Simulation summary

compound & space group & method & average effective mass of holes parallel to the layers from HSE06 [m_0] \\
\hline
rhombohedral BiSbTeSe$_{2}$ & R3m & HSE06 & 0.13 \\